Simulation summary

MACE-MPA-0 (machine-learned potential) run on HfSe₂, neutral hafnium-site vacancy (VHf) in a sheet, hafnium-rich, 36 atoms/cell finished: defect formation energy = 6.02 eV
PBEsol run on low cristobalite (SiO₂), neutral silicon-site vacancy (VSi), silicon-rich, 24 atoms/cell (remark: doubtful) finished: defect formation energy = 15.69 eV